Simulation summary

r2SCAN+rVV10 gives EuAt2 (P-3m1, #164) a modulus of the Eu atomic spin moment with SO coupling of 6.93 Bohr magnetons.
r2SCAN+rVV10 gives Y5Si2Sb2 (Cmce, #64) a density of states at the Fermi level with spin-orbit coupling of 0.70 per eV per atom.
DFT-r2SCAN gives Sc4Hf4Zr (C2/m, #12) an average Bader volume of Sc of 16.2 Å^3, an average Bader volume of Hf of 31.1 Å^3 and an average Bader volume of Zr of 20.8 Å^3.
DFT-r2SCAN gives Na2Cr2AsSe6 (C2/m, #12) an average net Bader charge per Na atom of 0.86 e, an average net Bader charge per Cr atom of 1.28 e, an average net Bader charge per As atom of 0.72 e and an average net Bader charge per Se atom of -0.83 e.